DFT results

Compound & Space group & Case & Functional & Remark & Result \\
\hline
Si(100)-(2×1):H with one H bonded to each Si of every dimer & - & band of the bend of CH bonded to two C (the 5th highest in wavenumber of 9 such; 2 modes per cell) at the reacting site after the step Si-H* + SiPh(OMe)3 → Si-SiPh(OMe)2* + MeOH, 1.2 nm² cell & r2SCAN+rVV10 & not checked against measurements; the product may have lower forms & infrared band strength per cell for out-of-plane polarisation 0.0 km/mol \\
beta-Si3N4 & P63/m & Mg on Si's site next to Ti on Si's site, charge -1, C1 symmetry, local vibrational mode: the highest of 4, mostly of atoms other than the defect's Mg & HSE06 at r2SCAN's lattice & - & harmonic vibrational frequency 1210 cm-1 \\
RuSi & Pm-3m & Ge diffusion by exchange with a vacancy, on Si's site, paired with a vacancy of Si & RPBE on r2SCAN geometries & not checked against measurements & solute–vacancy binding enthalpy at 0 K (positive when the pair is bound) 0.05 eV \\
the reaction Si2H6* + F* → SiH3SiH2* + HF* on Si/Ti-terminated Ti5Si3(0001) & - & - & harmonic transition-state theory on r2SCAN+rVV10//rev-vdW-DF2 & the same calculation in rev-vdW-DF2 missed its lab check on barriers; run without spin, with rev-vdW-DF2's change with spin added; the program warned about an electronic state; a much lower path may exist & base-10 logarithm of the per-site forward rate constant in s⁻¹ at 200 °C and unit coverages -18.9; base-10 logarithm of the per-site forward rate constant in s⁻¹ at 300 °C and unit coverages -13.2; base-10 logarithm of the per-site forward rate constant in s⁻¹ at 400 °C and unit coverages -9.1; log10(k_rev/s⁻¹) at 300 °C, per site at unit coverages 5.4 \\